First-principles data

r2SCAN predicts that the 119Sn Mössbauer spectrum of Cu<sub>10</sub>Hg<sub>3</sub>Zn<sub>2</sub>Sn<sub>5</sub>S<sub>20</sub> (space group C2) has a mean isomer shift δ with respect to CaSnO<sub>3</sub> or SnO<sub>2</sub> of 1.64 mm/s.
r²SCAN+rVV10 predicts that the 119Sn Mössbauer spectrum of InSn<sub>4</sub>Te<sub>5</sub> (indium tin telluride) (space group R-3m) has a mean isomer shift δ with respect to CaSnO<sub>3</sub> or SnO<sub>2</sub> of 3.40 mm/s.
r2SCAN predicts that the 119Sn Mössbauer spectrum of Ca2Pd9Sn3 (space group Cmcm) has a mean isomer shift δ with respect to CaSnO<sub>3</sub> or SnO<sub>2</sub> of 1.56 mm/s.
r2SCAN gives the 119Sn Mössbauer spectrum of intermetallic MgFe<sub>4</sub>Sn<sub>6</sub> (space group I-42m) a mean isomer shift δ with respect to CaSnO<sub>3</sub> or SnO<sub>2</sub> of 2.11 mm/s.
r2SCAN predicts that the 119Sn Mössbauer spectrum of PaTi6Sn4 (space group R-3m) has a mean isomer shift δ with respect to CaSnO<sub>3</sub> or SnO<sub>2</sub> of 1.68 mm/s.
r2SCAN predicts that the 119Sn Mössbauer spectrum of intermetallic La<sub>2</sub>Pd<sub>4</sub>AuSn<sub>3</sub> (space group P-4m2) has a mean isomer shift δ with respect to CaSnO<sub>3</sub> or SnO<sub>2</sub> of 1.76 mm/s.
r2SCAN gives the 119Sn Mössbauer spectrum of intermetallic Sr<sub>2</sub>RhCu<sub>3</sub>Sn<sub>4</sub> (space group P-4m2) a mean isomer shift δ with respect to CaSnO<sub>3</sub> or SnO<sub>2</sub> of 1.89 mm/s.
r2SCAN gives the 119Sn Mössbauer spectrum of intermetallic ScMn<sub>6</sub>Sn<sub>6</sub> (space group P6/mmm) a mean isomer shift δ with respect to CaSnO<sub>3</sub> or SnO<sub>2</sub> of 1.89 mm/s.
r2SCAN gives the 119Sn Mössbauer spectrum of intermetallic La<sub>2</sub>IrSn<sub>2</sub> (space group C2/m) a mean isomer shift δ with respect to CaSnO<sub>3</sub> or SnO<sub>2</sub> of 1.88 mm/s.
r2SCAN gives the 119Sn Mössbauer spectrum of intermetallic MgTiNi<sub>2</sub>Sn<sub>2</sub> (space group R3m) a mean isomer shift δ with respect to CaSnO<sub>3</sub> or SnO<sub>2</sub> of 1.63 mm/s.
r2SCAN gives the 119Sn Mössbauer spectrum of BaPrSn<sub>2</sub>S<sub>6</sub> (barium praseodymium tin sulfide) (space group Pmc2<sub>1</sub>) a mean isomer shift δ with respect to CaSnO<sub>3</sub> or SnO<sub>2</sub> of 1.90 mm/s.
r²SCAN+rVV10 gives the 119Sn Mössbauer spectrum of ZnSn2Bi (space group R3m) a mean isomer shift δ with respect to CaSnO<sub>3</sub> or SnO<sub>2</sub> of 2.61 mm/s.
r²SCAN+rVV10 predicts that the 119Sn Mössbauer spectrum of Sn<sub>4</sub>Te<sub>2</sub>SeS (space group P2/m) has a mean isomer shift δ with respect to CaSnO<sub>3</sub> or SnO<sub>2</sub> of 3.60 mm/s.
r2SCAN predicts that the 119Sn Mössbauer spectrum of intermetallic Ba<sub>2</sub>PtZn<sub>3</sub>Sn<sub>4</sub> (space group P-4m2) has a mean isomer shift δ with respect to CaSnO<sub>3</sub> or SnO<sub>2</sub> of 2.06 mm/s.
r2SCAN gives the 119Sn Mössbauer spectrum of intermetallic RhAu<sub>3</sub>Sn<sub>6</sub> (space group P2<sub>1</sub>/c) a mean isomer shift δ with respect to CaSnO<sub>3</sub> or SnO<sub>2</sub> of 2.33 mm/s.
r²SCAN+rVV10 gives the 119Sn Mössbauer spectrum of Li<sub>2</sub>Sn<sub>3</sub>Br<sub>8</sub> (lithium tin bromide) (space group C2/m) a mean isomer shift δ with respect to CaSnO<sub>3</sub> or SnO<sub>2</sub> of 4.25 mm/s.
r2SCAN predicts that the 119Sn Mössbauer spectrum of intermetallic Ba<sub>2</sub>Pt<sub>3</sub>InSn<sub>4</sub> (space group P-4m2) has a mean isomer shift δ with respect to CaSnO<sub>3</sub> or SnO<sub>2</sub> of 1.86 mm/s.
r2SCAN predicts that the 119Sn Mössbauer spectrum of intermetallic CaAgSn<sub>3</sub> (space group Cm) has a mean isomer shift δ with respect to CaSnO<sub>3</sub> or SnO<sub>2</sub> of 2.30 mm/s.
r2SCAN predicts that the 119Sn Mössbauer spectrum of intermetallic Zr<sub>10</sub>Sn<sub>7</sub> (space group P-31m) has a mean isomer shift δ with respect to CaSnO<sub>3</sub> or SnO<sub>2</sub> of 1.72 mm/s.
r2SCAN gives the 119Sn Mössbauer spectrum of Sc2Sn5 (space group Pmmn) a mean isomer shift δ with respect to CaSnO<sub>3</sub> or SnO<sub>2</sub> of 2.18 mm/s.
r2SCAN predicts that the 119Sn Mössbauer spectrum of YSn<sub>3</sub>S<sub>6</sub> (yttrium tin sulfide) (space group P2<sub>1</sub>/m) has a mean isomer shift δ with respect to CaSnO<sub>3</sub> or SnO<sub>2</sub> of 2.38 mm/s.
r2SCAN predicts that the 119Sn Mössbauer spectrum of intermetallic Y<sub>3</sub>Pd<sub>2</sub>Sn<sub>3</sub> (space group Cmcm) has a mean isomer shift δ with respect to CaSnO<sub>3</sub> or SnO<sub>2</sub> of 1.71 mm/s.
r2SCAN gives the 119Sn Mössbauer spectrum of intermetallic NbSn<sub>2</sub> (space group Fddd) a mean isomer shift δ with respect to CaSnO<sub>3</sub> or SnO<sub>2</sub> of 2.12 mm/s.
r2SCAN predicts that the 119Sn Mössbauer spectrum of intermetallic SrCePd<sub>2</sub>Sn<sub>4</sub> (space group Amm2) has a mean isomer shift δ with respect to CaSnO<sub>3</sub> or SnO<sub>2</sub> of 1.87 mm/s.
r2SCAN predicts that the 119Sn Mössbauer spectrum of intermetallic Zr<sub>2</sub>Ti<sub>3</sub>Sn<sub>4</sub> (space group P2<sub>1</sub>/c) has a mean isomer shift δ with respect to CaSnO<sub>3</sub> or SnO<sub>2</sub> of 1.73 mm/s.
r2SCAN predicts that the 119Sn Mössbauer spectrum of intermetallic Ir<sub>3</sub>Sn<sub>7</sub> (space group Im-3m) has a mean isomer shift δ with respect to CaSnO<sub>3</sub> or SnO<sub>2</sub> of 1.92 mm/s.
r²SCAN+rVV10 gives the 119Sn Mössbauer spectrum of Sn<sub>4</sub>AsSeS<sub>2</sub> (space group P2/m) a mean isomer shift δ with respect to CaSnO<sub>3</sub> or SnO<sub>2</sub> of 3.37 mm/s.
r²SCAN+rVV10 gives the 119Sn Mössbauer spectrum of Ba2Sn3Bi4 (space group P-1) a mean isomer shift δ with respect to CaSnO<sub>3</sub> or SnO<sub>2</sub> of 2.34 mm/s.
r2SCAN predicts that the 119Sn Mössbauer spectrum of La2Pd4Sn3Sb (space group P-4m2) has a mean isomer shift δ with respect to CaSnO<sub>3</sub> or SnO<sub>2</sub> of 1.80 mm/s.
r2SCAN predicts that the 119Sn Mössbauer spectrum of intermetallic Mg<sub>5</sub>InSn<sub>6</sub> (space group Immm) has a mean isomer shift δ with respect to CaSnO<sub>3</sub> or SnO<sub>2</sub> of 2.53 mm/s.
r2SCAN predicts that the 119Sn Mössbauer spectrum of intermetallic SrCaSn<sub>3</sub> (space group Cmcm) has a mean isomer shift δ with respect to CaSnO<sub>3</sub> or SnO<sub>2</sub> of 2.20 mm/s.
r2SCAN predicts that the 119Sn Mössbauer spectrum of Sn3Ge (space group P-4m2) has a mean isomer shift δ with respect to CaSnO<sub>3</sub> or SnO<sub>2</sub> of 1.97 mm/s.